Calculated properties

ωB97X-D3(BJ) predicts that the product complex of the gas-phase reaction WF6 + Si(OH)(OSiH3)3 → W(OSi(OSiH3)3)F5 + HF (singlet; second reactant: a molecular model of a lone silanol; surface modeled: silica) has a H-F distance (bond that the reaction forms) of 0.94 Å and a H-F Mayer bond order (bond that the reaction forms) of 0.92.